DFT results

When the aqueous oxidation of the Si-Ge bond of Si(OH)3-GeH3 (a cluster model of SiGe) by H2O2 with HCl (3 further explicit waters, etchant at 1 mol/L, its parts already together, multistep oxidation) is calculated with ωB97M-V/C-PCM//B3LYP-D4 (remark: this method missed its lab check; ωB97M-V's barriers for Ge and SiGe are far above those from measured etch rates), the ΔG‡(25 °C, largest rise from reactants or any earlier minimum) is 87.4 kJ mol⁻¹ and the log10 of the Eyring rate constant per bond (s⁻¹) at 25 °C and 1 M preassociated etchant is -2.5.
We ran LC-ωPBE-D3(BJ)/SMD//B3LYP-D4 on the aluminum silicate model compound SiF3-OAl(OH)2(H2O) undergoing Si–O cleavage by HF combined with H3O⁺ in aqueous medium (3 additional explicit water molecules, 1 M preassociated etchant, associative pathway) (remark: this method missed its lab check; the metal has fewer neighbors than in many solids, so may react far more easily than its film; the metal may hold too few waters; forms with a further bridge, which can be much lower, were left out) and found that its ΔG‡(25 °C, largest rise from reactants or any earlier minimum) is 51.4 kJ mol⁻¹ and its log10 of the Eyring rate constant per bond (s⁻¹) at 25 °C and 1 M preassociated etchant is 3.8.
When the cleavage of the Si–H bond in the SiGe cluster model SiH(GeH3)(OH)-H by aqueous F⁻ (extra explicit waters: 3, etchant: 1 M, mechanism: associative) is calculated with ωB97M-V/SMD//B3LYP-D4 (remark: this method missed its lab check; rough, as its top isn't a saddle), the ΔG‡(25 °C, largest rise from reactants or any earlier minimum) is 82.1 kJ mol⁻¹, the log10 of the per-bond transition state theory rate in s⁻¹ at 25 °C in 1 M etchant is -1.6 and the log10 of the bimolecular Eyring rate constant per bond (L mol⁻¹ s⁻¹, 25 °C, dilute limit) is -1.6.
We ran r2SCAN-D4/SMD//B3LYP-D4 on aqueous-phase scission of the Si-N linkage of the cluster Si(NH2)(OH)2-NH2 (model for Si3N4) by HO2⁻, keeping the anion's O-O bond unbroken (extra explicit waters: 3, etchant: 1 M, mechanism: associative) (remark: this method missed its lab check; ωB97M-V's Si-N barriers are far below those from measured etch rates) and found that its ΔG‡(25 °C, largest rise from reactants or any earlier minimum) is 26.4 kJ mol⁻¹ and its log10 of the per-bond transition state theory rate in s⁻¹ at 25 °C in 1 M etchant is 8.2.
When the aqueous cleavage of the Si-O bond of Si(OSiH3)(CH3)2-OSiH3 (a cluster model of a low-k organosilicate) by H2F3⁻ (3 further explicit waters, etchant at 1 mol/L, associative path) is calculated with ωB97M-V/SMD//B3LYP-D4 (remark: this method missed its lab check; a lower path may exist), the ΔG‡(25 °C, largest rise from reactants or any earlier minimum) is 67.8 kJ mol⁻¹, the log10 of the per-bond transition state theory rate in s⁻¹ at 25 °C in 1 M etchant is 0.9 and the log10 of the bimolecular Eyring rate constant per bond (L mol⁻¹ s⁻¹, 25 °C, dilute limit) is 0.9.
We ran ωB97M-V/C-PCM//B3LYP-D4 on the aqueous cleavage of the Ti-O bond of Ti(OH)3-OTi(OH)3 (a cluster model of TiO2) by HF (no further explicit waters, etchant at 1 mol/L, an alternative to the lowest path found, a path on which the metal first binds the new group) (remark: this method missed its lab check; the metal has fewer neighbors than in many solids, so may react far more easily than its film; the metal may hold too few waters; ωB97M-V's barriers on metals are below measured ones; forms with a further bridge, which can be much lower, were left out) and found that its ΔG‡(25 °C, largest rise from reactants or any earlier minimum) is 80.5 kJ mol⁻¹.
We ran ωB97M-V/SMD//B3LYP-D4 on the aqueous cleavage of the Si-N bond of Si(NH2)3-NH2 (a cluster model of silicon nitride) by HF2⁻ (2 further explicit waters, etchant at 1 mol/L, associative path) (remark: this method missed its lab check; ωB97M-V's Si-N barriers are far below those from measured etch rates) and found that its ΔG‡(25 °C, largest rise from reactants or any earlier minimum) is 42.4 kJ mol⁻¹, its log10 of the per-bond transition state theory rate in s⁻¹ at 25 °C in 1 M etchant is 5.4 and its log10 of the bimolecular Eyring rate constant per bond (L mol⁻¹ s⁻¹, 25 °C, dilute limit) is 5.4.
When the aqueous cleavage of the Si-N bond of Si(OH)3-NHSiH3 (a cluster model of silicon nitride) by H3PO4 (no further explicit waters, etchant at 1 mol/L, associative path) is calculated with r2SCAN-D4/SMD//B3LYP-D4 (remark: this method missed its lab check; ωB97M-V's Si-N barriers are far below those from measured etch rates), the ΔG‡(25 °C, largest rise from reactants or any earlier minimum) is 24.5 kJ mol⁻¹ and the log10 of the per-bond transition state theory rate in s⁻¹ at 25 °C in 1 M etchant is 8.5.